{"compound": "ordered Hf₀.₂₅Zr₀.₇₅SeH₂", "space_group": "R3m", "method": "AM05", "mixing energy relative to HfSeH₂ and ZrSeH₂ in the R3m structure [meV per atom]": -0.313}